Simulation summary

DFT (r2SCAN) run on NbV5Mo2 [I4/mmm] finished: Im ε_inter at ħω = 3 eV = 22, Im ε_inter at ħω = 5 eV = 13
DFT (r2SCAN) run on Sc3Ag2Zn intermetallic [P4/mmm] finished: Im ε_inter at ħω = 0.5 eV = 71, Im ε_inter at ħω = 0.75 eV = 25, Im ε_inter at ħω = 1 eV = 15, Im ε_inter at ħω = 1.25 eV = 14, Im ε_inter at ħω = 1.5 eV = 13, Im ε_inter at ħω = 2 eV = 8.9
DFT (r2SCAN) run on SrMg2Ag2 intermetallic [I4/mmm] finished: Im ε_inter at ħω = 0.5 eV = 91, Im ε_inter at ħω = 0.75 eV = 38, Im ε_inter at ħω = 1 eV = 25, Im ε_inter at ħω = 1.25 eV = 18, Im ε_inter at ħω = 1.5 eV = 12, Im ε_inter at ħω = 2 eV = 4.6
DFT (r2SCAN) run on ruthenium zinc germanide RuZnGe4 [I4/mcm] finished: Im ε_inter at ħω = 0.5 eV = 14, Im ε_inter at ħω = 0.75 eV = 17, Im ε_inter at ħω = 1 eV = 17, Im ε_inter at ħω = 1.25 eV = 22, Im ε_inter at ħω = 1.5 eV = 34, Im ε_inter at ħω = 2 eV = 29
DFT (r2SCAN) run on Sc3Zr2Cu3 [Immm] finished: Im ε_inter at ħω = 0.5 eV = 78, Im ε_inter at ħω = 0.75 eV = 48, Im ε_inter at ħω = 1 eV = 35, Im ε_inter at ħω = 1.25 eV = 24, Im ε_inter at ħω = 1.5 eV = 21, Im ε_inter at ħω = 2 eV = 17
DFT (r2SCAN) run on yttrium copper nitride Y2CuN [Cmcm] finished: Im ε_inter at ħω = 3 eV = 8.6, Im ε_inter at ħω = 5 eV = 6.6
DFT (r2SCAN) run on Ti5Nb2Mo2 intermetallic [C2/m] finished: Im ε_inter at ħω = 3 eV = 19, Im ε_inter at ħω = 5 eV = 12
DFT (r2SCAN) run on SrMg4Au intermetallic [Pmma] finished: Im ε_inter at ħω = 3 eV = 5.1, Im ε_inter at ħω = 5 eV = 2.0
DFT (r2SCAN) run on vanadium iridium carbide V2IrC [R3m] finished: Im ε_inter at ħω = 3 eV = 17, Im ε_inter at ħω = 5 eV = 12
r2SCAN+rVV10 run on ordered Hg0.75Cd0.25Te [P-43m] finished: Im ε_inter at ħω = 3 eV = 7.1, Im ε_inter at ħω = 5 eV = 10
DFT (r2SCAN) run on BaMg2Zn2 intermetallic [I4/mmm] finished: Im ε_inter at ħω = 0.5 eV = 68, Im ε_inter at ħω = 0.75 eV = 31, Im ε_inter at ħω = 1 eV = 18, Im ε_inter at ħω = 1.25 eV = 13, Im ε_inter at ħω = 1.5 eV = 17, Im ε_inter at ħω = 2 eV = 14
DFT (r2SCAN) run on Ca2Au2InGa3 intermetallic [Cm] finished: Im ε_inter at ħω = 0.5 eV = 31, Im ε_inter at ħω = 0.75 eV = 39, Im ε_inter at ħω = 1 eV = 33, Im ε_inter at ħω = 1.25 eV = 30, Im ε_inter at ħω = 1.5 eV = 25, Im ε_inter at ħω = 2 eV = 20